DFT results

PBEsol predicts that Na3As-type sodium antimonide has a harmonic average of the effective mass of holes over crystal directions of 0.191 m_0.
MS2 predicts that Pb5S4Se [#166] (remark: doubtful) has a harmonic average of the effective mass of holes over crystal directions of 0.115 m_0.
PBE gives Hf4TeS3O20 [#6] (remark: doubtful) a harmonic average of the effective mass of holes over crystal directions of 1.755 m_0.
PBEsol gives ScInN2 [#12] (remark: doubtful) a harmonic average of the effective mass of holes over crystal directions of 0.589 m_0.
LDA gives HfZrSiGeO8 [#82] a harmonic average of the effective mass of holes over crystal directions of 1.504 m_0.
PBE predicts that VSn3O8 [#71] (remark: doubtful) has a harmonic average of the effective mass of holes over crystal directions of 2.315 m_0.
PBE predicts that Al2GaBAs4 [P-42m] has a harmonic average of the effective mass of holes over crystal directions of 0.165 m_0, an energy relative to the composition-weighted average of Al3GaAs4 and GaB3As4 in their P-43m forms of 65.01 meV atom⁻¹, an isotropic shear modulus μ (Hill approximation) of 48.59 GPa, a VRH-averaged elastic modulus E of 119.8 GPa, a highest Γ-point phonon frequency of the simulation cell of 511.9 1/cm and a Poisson's ratio from the Hill-averaged bulk and shear moduli of 0.232.
PBE predicts that NaNbSeS [#187] (remark: doubtful) has a harmonic average of the effective mass of holes over crystal directions of 0.656 m_0.
PBEsol+D3 predicts that Cd3Br4Cl2 [#2] (remark: doubtful) has a harmonic average of the effective mass of holes over crystal directions of 1.183 m_0.
PBE predicts that a two-dimensional (2D) nanosheet of Pt2Pd2Se4Te3S has a harmonic average of the effective mass of holes over crystal directions of 1.485 m_0 and an enthalpy of mixing from the two-dimensional end members PtPdSe2S2 and PtPdSe2Te2 of the same structure type of 5.481 meV atom⁻¹.
GLLB-SC predicts that boron nitride [#187] (remark: doubtful) has a harmonic average of the effective mass of holes over crystal directions of 1.581 m_0.
r2SCAN+D3(BJ) predicts that a sheet of Sn2Pt2S7Se [Cm] (1 layer) has a harmonic average of the effective mass of holes over crystal directions of 0.604 m_0.
PW91 predicts that LiBaF3 [Pm-3m] (remark: doubtful) has a harmonic average of the effective mass of holes over crystal directions of 1.887 m_0.
r2SCAN predicts that CsTlSnF6 [#156] (remark: doubtful) has a harmonic average of the effective mass of holes over crystal directions of 3.081 m_0.
revPBE gives InGaAl2O6 [Cm] a harmonic average of the effective mass of holes over crystal directions of 2.916 m_0.
LDA gives Zr2TiSi3O12 [P2] (remark: doubtful) a harmonic average of the effective mass of holes over crystal directions of 2.228 m_0.
r2SCAN+rVV10 gives a two-dimensional (2D) nanosheet of 2H-WSSe (3 layers) a harmonic average of the effective mass of holes over crystal directions of 1.134 m_0.
optB88-vdW gives TlBiSeTe [#160] (remark: doubtful: the gap is so narrow that the bands may be inverted) a harmonic average of the effective mass of holes over crystal directions of 0.107 m_0.
GLLB-SC gives MgZnBr4 [P2/m] a harmonic average of the effective mass of holes over crystal directions of 1.217 m_0.
r2SCAN gives a two-dimensional (2D) nanosheet of SnPtS4 [#12] (1 layer) a harmonic average of the effective mass of holes over crystal directions of 0.471 m_0.
PW91 predicts that YGaO3 [#167] has a harmonic average of the effective mass of holes over crystal directions of 1.081 m_0.
r2SCAN gives MgZnInAl3O8 [#8] (remark: doubtful) a harmonic average of the effective mass of holes over crystal directions of 4.278 m_0.
PBE predicts that ScIn3O6 [#7] (remark: doubtful) has a harmonic average of the effective mass of holes over crystal directions of 1.785 m_0.
r2SCAN predicts that a sheet of ZrSSe [P3m1] (5 layers) has a harmonic average of the effective mass of holes over crystal directions of 0.246 m_0.
PBEsol predicts that CsRbSnBr3I3 [#5] (remark: doubtful: the gap is so narrow that the bands may be inverted) has a harmonic average of the effective mass of holes over crystal directions of 0.642 m_0.
r2SCAN gives Mg2Cd2CaZnO6 [Cm] (remark: doubtful) a harmonic average of the effective mass of holes over crystal directions of 2.539 m_0.
PBE+D3(BJ) gives In2SeS [#186] a harmonic average of the effective mass of holes over crystal directions of 0.202 m_0, an isotropic shear modulus μ (Hill approximation) of 14.82 GPa, a VRH-averaged elastic modulus E of 37.85 GPa, a c11 of 67.58 GPa and a c12 of 22.11 GPa.
PBEsol gives B8As3PSb4 [#119] a harmonic average of the effective mass of holes over crystal directions of 0.234 m_0 and an energy relative to the composition-weighted average of B2AsSb and B2PSb in their P-4m2 forms of 2.925 meV atom⁻¹.
PBE gives Pb2HfZrO6 [R3m] (remark: doubtful) a harmonic average of the effective mass of holes over crystal directions of 0.926 m_0.
PBEsol gives a two-dimensional (2D) nanosheet of Bi2AsSbSe3Te3 (remark: doubtful) a harmonic average of the effective mass of holes over crystal directions of 0.560 m_0.
mBJ predicts that Y3LuO6 [#146] (remark: doubtful) has a harmonic average of the effective mass of holes over crystal directions of 2.622 m_0.
vdW-DF gives CsKRb2I2Br2 [#119] (remark: doubtful) a harmonic average of the effective mass of holes over crystal directions of 1.116 m_0.